hydroxylated wurtzite ZnO(0001), with 5.6 bridging OH per nm², Zn atom (in HOZn; bonded to O, and to 2 O of the surface) of the adsorbed product of the step O-ZnEt* + OH → O-Zn(OH)* + Et (earlier: ZnEt2 binds at O-H and loses Et as C2H6), coverage 0.92 per nm² by r²SCAN ΔSCF on r²SCAN+rVV10 geometries (remark: its lab check passed, but had no case like this; the slab has an unscreened polarization field; the slab's own field lowers the top's lines by roughly 0.2 eV against the substrate's; the product may have lower forms) => EB(Zn 2p3/2) − EB(substrate Zn 2p3/2) 0.95 eV, initial-state contribution to the Zn 2p3/2 core-level shift relative to the substrate peak 0.82 eV